Computed values

LDA gives In substituting for Sn in Cu2HgSnSe2Te2 (C2) (25% In) an average DOS within approximately ±0.4 eV of the Fermi level of 0.295 states/eV per atom.
PBEsol gives the (101) surface of IrIn2 (I4/mcm) (4.3 Å film) a surface energy of 1.01 J/m^2.
r²SCAN gives a neutral C interstitial (C_i) in Sc2SeS (R3m) (52-atom simulation cell, with respect to the elemental phases) an E_f of 2.79 eV.
LDA gives PtIr7 (Fm-3m) an average DOS within approximately ±0.4 eV of the Fermi level of 1.099 states/eV per atom.
PBEsol gives the (101) surface of Hf5Te4 (I4/m) (14.1 Å film) an average DOS within approximately ±0.2 eV of the Fermi level of 0.641 states/eV per atom.
HSE12 predicts that a Ca dopant on a La site (Ca_La) in Pt3RhLa2Si4 (C222) (on 1 of 6 sublattice sites) has an average DOS within approximately ±0.4 eV of the Fermi level of 0.346 states/eV per atom.
HSE06 predicts that a neutral Ca antisite on the Bi site (Ca_Bi) in BiIn2Ca (P4/mmm) (cell size N_atoms = 32) has an average DOS within approximately ±0.4 eV of the Fermi level of 0.389 states/eV per atom.
HSE06 predicts that AlGaBAs2P (C2) has a mean P–neighbor distance (4 nearest neighbors) of 2.214 Å and a mean As–neighbor distance (4 nearest neighbors) of 2.351 Å.
r²SCAN gives a thin (010)-oriented layer of Ga2HgSe2 (thickness ≈ 9 Å, indexed as {11-20} in the underlying hexagonal cell, S substituted for the outermost Se) an electron affinity χ of 4.01 eV.
PET-OMAD-S (machine-learned potential) gives a neutral Al vacancy in ZrAuAl2 (P4/mmm) (32-atom cell, from the pure elements) an E_f of 2.02 eV.
HSE06 gives a neutral H interstitial (H_i) in lithium chloride (LiCl) (P63/mmc) (cell size N_atoms = 48) a calculated HOMO-LUMO gap of 3.451 eV, a M_tot per cell of 1 μB and a largest local magnetic moment (spin contribution) of 0.584 μB.
HSE06 gives CuPtBa2 (R3m) an average DOS within approximately ±0.4 eV of the Fermi level of 0.586 states/eV per atom.
PBEsol gives VHfGe (P4/nmm) a ΔE_f of -0.68 eV/atom.
PBEsol+DMFT predicts that Pb substituting for Al in Fe3Al (Fm-3m) (12.5% Pb) has a largest long-lived d-shell local moment in the paramagnetic state of 2.356 μB and a maximum instantaneous local moment of a d shell of 2.633 μB.
PBEsol gives the (100) surface of SnSe3 (P21/m) (11.2 Å film) an electron affinity χ of 4.47 eV.
AM05 predicts that a neutral Li interstitial in alpha-CaB2H8 (Fddd) (44-atom cell, from the pure elements) (remark: doubtful: it includes the strain energy of another functional's geometry) has an E_f of 0.81 eV.
r²SCAN gives GeTi3O8 (P2/m) a lattice constant a of 4.560 Å, a unit-cell parameter b of 2.935 Å, a lattice parameter c of 9.134 Å and a cell angle beta (conventional cell) of 90.26 deg.
r²SCAN gives the (001) surface of Ta3Ga2N (P4132) (7.0 Å film) an average nearest-neighbor distance ⟨d_NN⟩ of 2.258 Å, a separation of the film's two opposite outermost atomic planes of 6.238 Å and a shortest interatomic distance of 1.956 Å.
EAM (force field) predicts that Cu3NiCo (I4mm) has a volume per atom of 11.5 Å3/atom.
PET-OMat-S (machine-learned potential) predicts that MoZr3N6 (Cmc21) has a ΔE_f of -1.25 eV/atom.
PBEsol predicts that a Cl dopant on a N site (Cl_N) in gallium nitride (GaN) (with 5.56% chlorine) (remark: doubtful) has a M_tot per cell of 0.216 μB and a largest local magnetic moment (spin contribution) of 0.007 μB.
MVS predicts that Ir8Mg (I4/mmm) has an average DOS within approximately ±0.2 eV of the Fermi level of 0.807 states/eV per atom.
SevenNet-0 (machine-learned potential) gives TaHfSe2Te2 (C2/m) (remark: doubtful: it includes the strain energy of another functional's geometry) a ΔE_f of -0.81 eV/atom.
r²SCAN predicts that a sheet of HfS2 has a calculated maximum bandgap in the neighbourhood of the Fermi energy of 1.691 eV and a calculated HOMO-LUMO gap of 1.691 eV.
BEEF-vdW gives In8Te3Se4S (P3m1) a calculated maximum bandgap in the neighbourhood of the Fermi energy of 0.243 eV and a calculated HOMO-LUMO gap of 0.243 eV.
HSE06 predicts that the (101) surface of ScMo2Al4 (I4/mmm) (8.2 Å film) has a calculated energy gap of 0.00 eV.
LDA gives an Al dopant on a vanadium site (Al_V) (site 1 of 2) in V2WTaS8 (Pmm2) (on 1 of 4 sublattice sites) (remark: doubtful) a M_tot per cell of 0.000 μB.
PBEsol predicts that the (10-10) surface of Mg3Y3IrPt2 (P-62m) (6.3 Å film) has a vacuum work function of 3.36 eV.
PBEsol gives a C dopant on a N site (C_N) (site 2 of 5) in Ga3In3N5As (P3m1) (on 1 of 20 sublattice sites) a substitution energy E_sub of 2.18 eV.
PET-OMat-S (machine-learned potential) predicts that the (11-20) surface of InZnVF6 (P312) (5.3 Å film) has a surface energy of 0.30 J/m^2.
vdW-DF2 predicts that an isolated sheet of silicon phosphide (SiP) (R-3m) (layer count 1) has an electron affinity χ of 4.04 eV.
HSE06 predicts that an O dopant on a N site (O_N) in Zr3MgN (Pmmm) (on 1 of 6 sublattice sites) has a substitution energy E_sub of -1.40 eV.